Calculations on Tl3F5 (Pnma, #62) with r²SCAN yield a shear modulus of 12 GPa and a Young's modulus of 33 GPa.
Calculations on a La27Pt17Ge(001) slab (P1, #1) with r²SCAN yield a surface energy of 0.8 J/m2.
Calculations on dysprosium cobaltite (Pnma, #62) with r²SCAN (remark: 4f moments left out) yield a magnetic moment of 0.0 μB/atom.
With HSE06+D3, we obtain for a neutral vacancy on the selenium sublattice in Mg2In2Se5 (P-3m1, #164) (Se-rich) a formation energy of 1.7 eV.
With r²SCAN, we obtain for monoclinic Y2O3 (C2/m) a density of 5.45 g/cm³, an energy above competing phases of 35 meV/atom and a cohesive energy of 7.18 eV/atom. Experiment gives it a density of 5.41 g/cm³ (monoclinic, theoretical (X-ray) density). Experiment gives Y2O3 (Ia-3) a cohesive energy of 7.257 eV per atom (heats of formation).
With r²SCAN, we obtain for a HfIn(101) slab (P4/mmm, #123) a surface energy of 1.3 J/m2.
With r²SCAN+rVV10, we obtain for BiSc8S4 (I4/m) a formation energy of -1.4 eV/atom.
With r²SCAN+D4, we obtain for hexagonal Sb2Te (P-3m1) a magnetic moment of 0.0 μB/atom.
Calculations on BaWTeO5F2 (P2_1/c, #14) with r²SCAN+rVV10 yield a calculated band gap of 3.6 eV.
Calculations on a Ti5Ru(001) slab (P4/mmm, #123) with r²SCAN (remark: on the first side of (001), next to Ti) yield a barrier to splitting adsorbed CH4 in r2SCAN of 0.53 eV, a barrier to splitting gaseous CH4 in r2SCAN of 0.429 eV, an energy of CH4's fragments side by side in r2SCAN of -0.88 eV and a transition-state energy for splitting CH4 in r2SCAN of 0.43 eV.
Calculations on a V3Ru4Si(12-38) slab (R-3m, #166) with r²SCAN yield a surface energy of 2.7 J/m2.
With r²SCAN+rVV10, we obtain for CuAlP2S6 (R3, #146) a shear modulus of 23 GPa and a Young's modulus of 57 GPa.
Calculations on spinel Lu2CdSe4 with r²SCAN+rVV10 yield a formation energy of -1.7 eV/atom.
With HSE, we obtain for LiTlTe2 (I-42d, #122) a calculated least direct gap of 1.43 eV.
With r²SCAN+rVV10, we obtain for Ag16HfSn7Te16Se8 (Pm) a magnetic moment of 0.0 μB/atom.
With r²SCAN, we obtain for a Hg2CdSeS2(100) slab (Cmc2_1, #36) a surface energy of 0.2 J/m2.